compound & symmetry & theory & formation energy [eV/atom] \\
\hline
AlNiSc4Si4 & Pmmn, orthorhombic & r2SCAN & -0.79 \\
AcBaSbO4 & I4mm, tetragonal & r2SCAN & -2.59 \\
BaH3N & C2/m, monoclinic & r2SCAN & -0.59 \\
Nb2LiSe4 & Pnnm, orthorhombic & r²SCAN+rVV10 & -1.17 \\
IO2 & P21/c & r²SCAN+rVV10 & -0.22 \\
FeNiCs2O4 & I-4, tetragonal & r²SCAN+U & -1.38 \\
(C4H6N2Br)Br & P2_1/m, monoclinic & r²SCAN+D4 & -0.12 \\
Ga2Mn3O8 & P-1, triclinic & r2SCAN & -1.91 \\